α-cristobalite SiO$_2$(101) at a hydroxyl coverage of 4.9 nm⁻² (one OH per silanol Si), reaction O-SiH2(NHtBu)* + MeOH → O-SiH2(OMe)* + tBuNH2 (co-reactant's ligand exchange; following O-H* + SiH2(NHtBu)2 → O-SiH2(NHtBu)* + tBuNH2; the grafted Si is bonded to one O of the surface), 1.63 nm² supercell | HSE06-D3(BJ)//r2SCAN+rVV10 (remark: r2SCAN+rVV10 missed its lab check on barriers; a higher saddle may lie on the way; the saddle covers only part of the step) | activation energy from the adsorbed state: 0.73 eV | barrier height measured from the separated reactants: -0.12 eV | overall barrier height including desorption, max(E$_j$ − E$_i$) over all states i and later states j: 0.79 eV